1. H2CdO2 (P-3m1), -0.5% uniaxial strain along [0001]: DFT-LDA mean electronic relative permittivity 3.718, long-wavelength refractive index (mean over directions) 1.928, birefringence (extraordinary less ordinary index) -0.229, lowest optical phonon at the zone centre (negative if imaginary) 254.3 cm⁻¹ [experiment: unstrained H2CdO2 (P-3m1): refractive index = 1.802 (at 589 nm, middle principal value)]